Computed values

Task: estimate the r²SCAN+rVV10 result for AgBa₂Sb₂ (C2/m, no. 12).
Answer: V/N 35 Å3/atom